Simulation summary

## rhombohedral thallium antimony telluride (TlSbTe2) (space group R-3m, No. 166), under 1.5 GPa
HSE results
calculated minimum vertical band gap: 0.273 eV

## triclinic C18H18Cl2N2O2 (space group P-1, No. 2), biaxially strained by -3% in the (010) plane, cell otherwise fixed
B3PW91 results
calculated minimum vertical band gap: 4.239 eV

## Ba2SrWO6 (space group C2/m), +1.5% biaxial strain in the (010) plane
GGA-PBEsol results
calculated minimum vertical band gap: 2.983 eV

## trigonal TeAsBr (space group P3m1, No. 156)
CAM-B3LYP results
calculated minimum vertical band gap: 3.712 eV

## tetragonal MgPbP2 (space group I-42d, No. 122), under uniaxial strain of +2.4% in the [001] direction, other dimensions fixed
r2SCANh results
calculated minimum vertical band gap: 1.112 eV
median of the optical transition energies: 3.644 eV

## tetragonal Mg2STe (space group I-42d, No. 122)
GW (G0W0@r2SCAN) results
calculated minimum vertical band gap: 4.177 eV

## CdSn3Se2Te2 (space group R3m), on the lattice of CdPb3Se2Te2
HSE results
calculated minimum vertical band gap: 0.681 eV

## tetragonal Sr3CaS4 (space group P4/mmm, No. 123)
r²SCAN results
calculated minimum vertical band gap: 2.870 eV

## tetragonal Ba2HfSe4 (space group I4/mmm, No. 139)
r²SCAN results
calculated minimum vertical band gap: 1.031 eV

## tetragonal cesium copper tribromide (CsCuBr3) (space group I4/mmm, No. 139), +1.6% strain applied along the [001] axis
r²SCAN results
calculated minimum vertical band gap: 0.236 eV

## YNaO2 (space group P63/mmc)
PBE0 results
calculated minimum vertical band gap: 4.029 eV

## tetragonal Ga7NP6 (space group I-4m2, No. 119)
HSE results
calculated minimum vertical band gap: 1.676 eV